Computed values

## PdAuAl4 in P4/mmm, (101) surface, 13.7 Å film
optB88-vdW results
average DOS within approximately ±0.2 eV of the Fermi level: 0.429 states/eV per atom

## Ca2PtO4 in Pbam, neutral O vacancy (next to 4 Ca and 1 Pt), 28-atom cell, from the pure elements
r2SCAN+D3(BJ) results
E_form: 3.92 eV